Computed values

- the reaction CH2OH* → CHOH* + H* on Al-terminated D023-ZrAl3(110): RPBE//rev-vdW-DF2 (remark: not checked against measurements) energy of reaction with all species adsorbed separately 0.76 eV
- a-GaZnO (Ga:Zn = 1:2), Zn atom (with a share of the trapped electrons; neighbours O at 1.98, 2.01 and 2.09 Å; nearest metal Ga at 2.46 Å; 1.54 Å from the defect) at an O vacancy (charge 0; the missing O was bonded to 1 Ga and 2 Zn; nearest metals Ga at 1.5 Å, Zn at 1.5 Å, Zn at 1.9 Å, Ga at 3.0 Å and Zn at 3.3 Å): r2SCAN ΔSCF (remark: not checked against measurements; a learned potential made the glass) Zn 2p core-level binding energy shift relative to the Zn average in the defect-free film -0.07 eV
- Nb (niobium metal) (#229), La on a lattice site: DFT (r2SCAN) La Bader charge 0.17 e, local magnetic moment on La 0 Bohr magnetons, relaxation volume ΔV_rel 8.8 Å3, shortest La-Nb interatomic distance 2.95 Å
- monoclinic zirconium oxide (#14), Se on the O site, charge -1, spin 1/2, on the O site with 3 Zr at a mean 2.09 Å, about C1 symmetry, nucleus: Zr with 6 O at 2.14 to 2.27 Å and 1 Se at 2.49 Å, with the most spin: DD-PBE0 on HSE06 geometries (remark: hardly checked against measurements for such a metal; the orbital term is left out, and may be large; the isotropic part lacks core polarization) b(⁹¹Zr) (axial hf coupling, A∥ = a + 2b) 10.0 MHz
- Tb-doped m-Hf0.5Zr0.5O2 (P21/c), 12.5 cat% Tb, with 3.12% compensating O vacancies, relaxed lattice parameters and positions (zero stress), one Hf14Zr14Tb4O62 SQS, no configurational averaging: DFT-LDA (remark: not checked against measurements) energy referenced to the polar Pca21 structure -13.5 meV per formula unit
- HfZrO4 (HZO) (#7), H–vacancy defect pair (H_i–V_O), O site, CN = 2 Hf + 2 Zr, ⟨d⟩ = 2.19 Å, M = 0 μB (q = -1) and 1 μB (q = -2), metastable geometry for q = -2: DFT (r2SCAN) (remark: one charge would lose its carrier to a band; such values missed their lab check) relaxation energy in charge state -1, from the equilibrium geometry of charge state -2 0.72 eV, Huang–Rhys factor for lattice relaxation after the charge-state change -2 → -1, evaluated in charge state -1 20, effective vibrational quantum ħΩ at charge -1 along the generalized coordinate Q between charge states -1 and -2 27 meV, effective vibrational quantum ħΩ at charge -2 along the generalized coordinate Q between charge states -1 and -2 22 meV
- 5-fold site on the GaF3(01-12) surface, reaction GaBr2* + F* → Ga vacancy + GaFBr2(g) at a top Ga atom (originally bonded to 5 F), 2.01 nm² supercell: rev-vdW-DF2//r2SCAN+rVV10 (remark: not checked against measurements; a state may be metastable) ΔE_des of the etch product 2.79 eV
- α-aluminium oxide, interstitial Rh atom, charge 0, spin 1/2, about C1 symmetry, nucleus: O with 3 Al at 1.82 to 1.93 Å and 1 Rh at 2.03 Å, 2.03 Å from the atom with the most spin: hybrid DFT (HSE06) ¹⁷O hyperfine coupling (Axx + Ayy + Azz)/3 -31.0 MHz, anisotropic ¹⁷O hyperfine coupling constant b (A∥ = a + 2b) -9.82 MHz, ¹⁷O CQ -2.75 MHz, EFG asymmetry parameter η 0.36, spin density integrated over the atom's Voronoi cell 0.050 electrons, atomic s spin population ρs (PAW sphere) 0.004 electrons
- monoclinic HfO2 (P21/c), C on O's site next to Mg on Hf's site, charge -1, spin 1/2, on the O site with 3 Hf at a mean 2.08 Å, about C1 symmetry, nucleus: Hf with 6 O at 1.98 to 2.32 Å and 1 C at 2.47 Å, 2.47 Å from the atom with the most spin: DD-PBE0 on HSE06 geometries (remark: this charge is never the stable one; the isotropic part lacks core polarization) Hf-177 isotropic HFCC 56.7 MHz, axial part (A∥ − A_iso)/2 of the ¹⁷⁷Hf hyperfine tensor 4.69 MHz
- Mo atom inserted into amorphous Al3O3N, q = +2, cell-to-cell mean: DD-PBE0 on r2SCAN geometries (remark: not checked against measurements; a learned potential made the glass; a lower path may be missing) energy barrier to migrate 10 Å from the most stable site 3.42 eV
- Si-CH3-capped amorphous SiO2 with 4.1 groups per nm², one impact of a neutral 50 eV Ar atom, incident along the normal, on a line that passes 0.98 Å from H 1.2 Å above the top and 1.54 Å from H 1.4 Å above the top, slab temperature 0 K, depth below the host's uppermost atom (above it counts as negative): r2SCAN molecular dynamics (remark: the total energy wasn't well conserved; one trajectory, not a mean; a learned potential made the glass) slab kinetic energy at 0.8 fs 0.00 eV, slab kinetic energy at 5 fs 0.00 eV, slab kinetic energy at 9.2 fs 0.09 eV, slab kinetic energy at 13.6 fs 1.17 eV, slab kinetic energy at 18 fs 3.31 eV, slab kinetic energy at 22.8 fs 5.40 eV
- first transition state in the aqueous cleavage of the Si-O bond of Si(C6H5)(OH)2-OSiH3 (a cluster model of a low-k film or a silane's monolayer) by HF, 3 further explicit waters, etchant at 1 mol/L, associative path; at this point: Si-F forms: B3LYP-D4/C-PCM Si–O(leaving group) distance 1.690 Å, imaginary frequency (absolute value) 158 1/cm, Si···F distance for the bond being formed 2.167 Å, angle between the forming bond and the leaving-group bond 175 deg